Simulation summary

According to binary-encounter-Bethe (BEB) theory on G0W0 levels//ωB97X-D3(BJ), gaseous ZnEt(NH2) (name: amido(ethyl)zinc) (remark: not checked against measurements) has an electron energy at the peak of the ionization cross section of 81 eV.